DFT results

CeRuAsO (space group No. 129) by r²SCAN → resistivity times mean free path along worst axis 133 ×10⁻¹⁶ Ω m², spin polarisation of current -62 %
Fe<sub>3</sub>AlC (space group No. 166) by r²SCAN → resistivity times mean free path along worst axis 33.0 ×10⁻¹⁶ Ω m²